Simulation summary

Formula & System & Theory & Remark & ω_max of the guest (harmonic, fixed sheet) [cm⁻¹] & 2nd highest harmonic wavenumber of the guest with the sheet frozen [cm⁻¹] & 3rd highest harmonic vibrational frequency of the guest (sheet fixed) [cm⁻¹] \\
\hline
single C atom on free-standing graphene with a six-atom, one-ring hole whose 6 edge atoms are each terminated by one H & at the penetration transition state & r²SCAN+rVV10 & changing places with one of the sheet's atoms may be far easier & 873 & 711 & 364 \\